AlN(10-10) passivated with NH2 on Al and H on N, one on each top-layer atom, reaction N-H* + N-AlMeCl* → (N)2AlCl* + CH4 (later ligand exchange; following N-H* + AlMe2Cl → N-AlMeCl* + CH4; the grafted Al is bonded to one N and one NH2 of the surface), in-plane supercell area 0.93 nm² by r2SCAN+rVV10 (remark: this method missed its lab check on barriers; may be largely strain) => reaction barrier 1.63 eV, reverse activation energy from the adsorbed products 1.16 eV
Co bulk crystal [P63/mmc], etch reaction Co(s) + 2 HCl(g) + TMEDA(g) → CoCl2(TMEDA)(g) + H2(g) (TMEDA = tetramethylethylenediamine) by RPBE//r2SCAN+rVV10 (remark: only r2SCAN+rVV10 has a lab check's verdict) => overall energy of reaction per atom etched -0.50 eV
strontium–hafnium neutral-atom pair in isolation, in the lowest electronic state located by scalar-relativistic r2SCAN => energy of the second-lowest electron configuration found relative to the lowest at r = 0.45 Å 0.69 eV, energy of the second-lowest electron configuration found relative to the lowest at r = 0.5 Å 0.90 eV, energy of the second-lowest electron configuration found relative to the lowest at r = 0.6 Å 0.91 eV, energy of the second-lowest electron configuration found relative to the lowest at r = 0.7 Å 0.86 eV, energy of the second-lowest electron configuration found relative to the lowest at r = 0.8 Å 0.81 eV, energy of the second-lowest electron configuration found relative to the lowest at r = 0.9 Å 0.72 eV
an adlayer of CN on W(110), 1.14 nm² cell by rev-vdW-DF2 => Φ(θ = 0.9 nm⁻²) 5.07 eV, adsorbate Bader charge, averaged over the adlayer, at 0.9 adsorbates/nm² -1.49 e, Φ(θ = 1.8 nm⁻²) 5.07 eV, adsorbate Bader charge, averaged over the adlayer, at 1.8 adsorbates/nm² -1.50 e, Φ(θ = 2.6 nm⁻²) 5.08 eV, adsorbate Bader charge, averaged over the adlayer, at 2.6 adsorbates/nm² -1.48 e
near-interface V_O, SiO2 on the polar faces of GaN, a-SiO2/GaN(0001) Ga-face, interface 1, 3.6 Å into the a-SiO2, site bonded to 2 Si, EF = E_VBM(GaN), O2 molecule reference by HISS (remark: one site in one model; a nearby site is lower; a lower state of another sort isn't counted; not checked against measurements) => ΔHf (q = +1) 3.59 eV
gaseous NbI3, name: niobium triiodide by r2SCAN-D4//ωB97X-D3(BJ) (remark: not checked against measurements) => vertical ionization potential 7.28 eV, adiabatic ionisation energy 7.31 eV, adiabatic electron affinity (AEA) 2.45 eV
an isolated pair of neutral H and In atoms, lowest electronic state found, spin-unrestricted by scalar-relativistic r2SCAN => ⟨S**2⟩ at r = 1.2 Å 0.00, ⟨S**2⟩ at r = 1.3 Å 0.00, ⟨S**2⟩ at r = 1.4 Å 0.00
the reaction Rh(MeCp)(chd)* → Rh(cyclo[C(CH2)CHCHCHCH])(chd)* + H* on Rh(211), chd: 1,3-cyclohexadiene by harmonic transition-state theory on rev-vdW-DF2 (remark: this method missed its lab check on barriers) => 200 °C forward rate constant, log10(k/s⁻¹) 9.0, 300 °C forward rate constant, log10(k/s⁻¹) 9.7, 400 °C forward rate constant, log10(k/s⁻¹) 10.1, log10 of the probability of reaction per surface impingement from the gas at 300 °C 0.0
titanium–molybdenum neutral-atom pair in isolation, lowest potential curve found, separated-atom asymptote set to zero by scalar-relativistic Hartree-Fock (remark: not checked against measurements) => interatomic potential energy U(r) at r = 2 Å 3.298 eV
one added water molecule (whole or as two hydroxyls) in amorphous In-Ga-Zn oxide (In:Ga:Zn = 1:2:1), at a site beside a void where it rests at charge 0 as two hydroxyls, with O bonded to Zn at 2.02 Å, Ga at 2.05 Å, Ga at 2.05 Å, and O bonded to Zn at 2.03 Å, In at 2.12 Å, Fermi level at the conduction band minimum, against water vapour by hybrid DFT (HSE06) (remark: a learned potential made the glass; not checked against measurements, and a related check on crystals missed; without dispersion; one site in one model) => charged-state formation energy (q = 0) -0.96 eV
clean amorphous InGaZnO4 surface, surface Ga atom (bonded to 3 O, and to C of the adsorbate; 1.8 Å below the adsorbate-free surface's top heavy atom) beside intact adsorbed CO, adsorbate coverage of 0.86 per nm² by PBEsol ΔSCF on r2SCAN+rVV10 geometries (remark: its lab check passed, but had no case like this; one small patch, and a learned potential made the glass; a bond of the surface opens) => gallium 2p3/2 core-electron binding energy shift (ΔCEBE) from the same level in the substrate -0.06 eV
amorphous SiO2 with 4.1 × 10¹⁴ Si-CH3 groups/cm², etch step (*O)3Si(CH3) + HCl(g) → (*O)3SiCl + CH4(g) (HCl replacing CH3), Si site with initial Si-O bond lengths of 1.61, 1.64 and 1.66 Å and Si-C of 1.84 Å, cleavage of the 1.84 Å bond, 1.45 nm² surface cell by HSE06-D3(BJ)//r2SCAN+rVV10 with a CCSD(T) cluster correction (remark: not checked against measurements; one patch of a glass that a learned potential made; one site of one small amorphous model) => adsorption energy ΔE_ads of the unreacted species (more negative = more strongly bound) -0.36 eV
amorphous Al2O3 with 7.2 F per nm², surface F atom (bonded to Al, and to Hf of the adsorbate; 0.5 Å below the adsorbate-free surface's top heavy atom; one of 2 alike) beside reacted HfCl4 (split into Cl3Hf (on F and O) and Cl (on Al)), coverage 0.90 per nm² by r2SCAN ΔSCF on r2SCAN+rVV10 geometries (remark: its lab check passed, but had no case like this; one small patch, and a learned potential made the glass; the surface is metastable, as it has a lower form; other products may be lower) => BE(F 1s) relative to E_vac of the surface prior to adsorption (single-line experimental calibration) 693.07 eV
gaseous RuClBr3, name: tribromochlororuthenium by binary-encounter-Bethe (BEB) theory on Hartree-Fock orbitals with an ωB97M-V threshold (remark: not checked against measurements; Hartree-Fock's electronic state may differ from DFT's) => peak electron-impact total ionization cross section (TICS) 18.6 Å², E(σ_max) for electron-impact ionization 68 eV
Pca2_1 Hf0.5Zr0.5O2 (110) slab in vacuum (8 cation layers), clean 2×1 slab, polar axis along c, alternating Hf/Zr layers by r2SCAN+rVV10 (remark: not checked against measurements) => effective coordination number in cation layer 1 from the surface, averaged over both faces 5.3, effective coordination number in cation layer 2 from the surface, averaged over both faces 6.6, effective coordination number in cation layer 3 from the surface, averaged over both faces 6.9, effective coordination number in cation layer 4 from the surface, averaged over both faces 6.8
gas-phase dissociative ionization e⁻ + GeH(OMe)3 → Ge(OMe)3⁺ + H + 2 e⁻ by PBE0-D3(BJ)//ωB97X-D3(BJ) (remark: not checked against measurements) => minimum energy thermochemically required for the reaction at 0 K 10.44 eV
a Si dangling bond (backed by three O) near the interface of SiO2 on Si(001) (model 2), 2.6 Å into the amorphous SiO2 from interface 1, total charge 0, reaction: Si• + H2O → Si-OH + H by HISS (remark: one path at one site in one model; not checked against measurements) => EIS relative to neutral DB + H2O(g) -0.14 eV, energy of the transition state with respect to the neutral dangling bond plus free H2O 0.96 eV, final-state energy relative to the isolated neutral dangling bond and gas-phase H2O -0.63 eV
(-111)-oriented monoclinic ZrO2 after surface hydroxylation (4.5 × 10¹⁴ OH/cm² in bridging sites), N atom (in C9H24N3Zr; bonded to 2 C and Zr, and to Zr of the surface; one of 2 alike) of the adsorbed product of the step O-H* + Zr(NEtMe)4 → O-Zr(NEtMe)3* + HNEtMe, adsorbate coverage of 0.75 per nm² by HSE06 ΔSCF on r2SCAN+rVV10 geometries (remark: not checked against measurements; the product may have lower forms) => N 1s binding energy minus that of N bonded to 2 C and Zr in gas-phase Zr(NEtMe)4 -0.14 eV
thermal RuAl ALD with the Ru(CO)5–Al(N(CH3)2)3–H2 pulse sequence on the Al-terminated RuAl(100) starting surface, doses: 10 Pa for 2 s then 100 Pa for 10 s then 100 Pa for 10 s, with 5 s purges by a mean-field microkinetic model on optB88-vdW//rev-vdW-DF2 (worse than guessing on published processes) (remark: this model missed its lab check; growth from the precursor alone may be false; the model has no sink for the precursor's carbon, so any that stays limits growth; no growth of RuAl, with solid C favoured; that may be false, as this functional puts deposition too far uphill; the co-reactant alone keeps depositing its own metal) => net Al GPC at 300 °C 0.00 atoms/nm², net Ru GPC at 300 °C 0.00 atoms/nm²
YAG (Y3Al5O12) [Ia-3d], interstitial Mo by G0W0@r2SCAN + r2SCAN relaxation energies (remark: a lower state may be missing; less sure for a partly filled d or f shell; an unsure finite-size correction; the carriers may be the host's own; a charge may not be stable; the host's gap may be too narrow; not converged with the cell's size; not checked against measurements) => transition level ε(+5/+6) measured from the VBM 0.88 eV
the reaction TiNCl2* → TiNCl* + Cl* on N/Ti-terminated TiN(100) by optB88-vdW//rev-vdW-DF2 (remark: this method puts whole depositions too far uphill) => ΔEr (each adsorbed species calculated separately) 1.17 eV
Ti at the Σ9 (114)[1-10] symmetric tilt grain boundary in bcc Mo, 1.19 solute atoms/nm² by RPBE (remark: the same calculation in r2SCAN missed its lab check) => E_seg at the most stable site (reference: most stable site in bulk Mo, negative = bound) -0.26 eV
Pca2_1 HfO2 (011) slab in vacuum (8 cation layers), polar axis along c, 1 O per surface replaced by 2 Cl each, per 37 Å² cell by r2SCAN+rVV10 (remark: not checked against measurements; it may have no barrier to the lower form; only metastable) => mean bond length of Cl bound to 1 cation (at the polarization's negative face) 2.35 Å, mean Bader charge of Cl bound to 1 cation (at the polarization's negative face) -0.63 e, ⟨dM–Cl⟩ for μ_2-Cl at the negative polar surface 2.69 Å, average Bader charge of Cl bonded to 2 cations at the negative polar face -0.69 e, ⟨dM–O⟩ for μ_3-O at the negative polar surface 2.08 Å, average Bader charge of O bonded to 3 cations at the negative polar face -1.28 e
gas-phase dissociative ionization e⁻ + HNEtMe → NEtMe + H⁺ + 2 e⁻, parent molecule: ethylmethylamine by PBE0-D3(BJ)//ωB97X-D3(BJ) => minimum energy thermochemically required for the reaction at 0 K 17.41 eV